| formula | space group | case | method | result |
|---|---|---|---|---|
| HgPb$_2$O$_2$Cl$_2$ | C2/m | biaxially strained by +2.4% in the (010) plane | DFT-HSE06 | calculated E$_{gap}$ 3.32 eV |
| Nb2IrGa3 | R-3m | - | DFT-r2SCAN | density 10.55 g/cm³; average nearest-neighbor distance ⟨d$_{NN}$⟩ 2.660 Å; a-axis length 5.129 Å; c-axis length 12.17 Å; ⟨d⟩ from the Nb site to its 16 NNs 3.009 Å |
| InSr$_8$N$_4$ | R-3m | - | PET-OMAD-S (machine-learned potential) | atomic volume 30.7 Å3/atom |
| KS$_8$ | C2/m | P = 1.5 GPa | DFT-r2SCAN | atomic volume 24.6 Å3/atom |
| Hf$_5$BSn$_3$ | P6$_3$/mcm | - | SevenNet-0 (machine-learned potential) | ΔH$_f$ -0.57 eV/atom |
| Pt$_4$YCa$_3$ | I4/mmm | uniaxially strained by +1.5% along [001], zero transverse strain | DFT-HSE06 | calculated E$_{gap}$ 0.00 eV |
| PbNi$_5$Ge | P4/mmm | - | DFT-r2SCAN | ΔH$_f$ 0.02 eV/atom |
| HfGeSi4N8 | Pm | - | MACE-MPA-0 (machine-learned potential) | lowest q = 0 optical phonon frequency ν$_{opt}$ (minus sign if imaginary) 72.20 cm-1 |
| CdI$_3$ | C2 | (100)-plane biaxial strain: +2.4%, cell clamped out of plane | DFT-PBEsol | energy at which optical absorption first reaches 10 per micrometre 2.193 eV; reflectivity at 589 nm 28.95 %; n(589 nm) 3.313; 589 nm extinction coefficient 0.224; n(193 nm) 2.151; 193 nm extinction coefficient 1.174 |
| CoSi$_4$O$_{10}$ | P4/ncc | - | HSE06+D3 | a-axis length 7.218 Å; c-axis length 15.31 Å; density 2.758 g/cm³; average nearest-neighbor distance ⟨d$_{NN}$⟩ 1.620 Å |
| MgSnSe$_2$ | Pmc2$_1$ | - | DFT-PBEsol | atomic volume 29.8 Å3/atom |
| NbTiAs | P4/nmm | using the TiNbSb cell parameters | r2SCAN+SOC | average DOS within approximately ±0.2 eV of the Fermi level 0.658 states/eV per atom |